crystal	case	method	mean Bader charge of added H bonded to 3 Nb [e]	mean H-Nb bond length for added H bonded to 3 Nb [Å]
Nb(110) + 13.0 H/nm² (adsorbed on the bare surface)	0.92 nm² cell	r²SCAN+rVV10	-0.58	2.028